Computed values

We ran WC on ZrSiC2 [P63mc] and found that its atomic volume is 13.2 Å³/atom. We ran LDA on Mg4HgTe5 [Imm2] (remark: doubtful: the cell isn't fully relaxed) and found that its atomic volume is 33.3 Å³/atom. We ran SevenNet-0 (machine-learned potential) on Fe2GaSb [P21] (-2.4% (001) biaxial strain) and found that its atomic volume is 14.3 Å³/atom. When AlB2As3 [P3m1] is calculated with LDA, the atomic volume is 16.1 Å³/atom.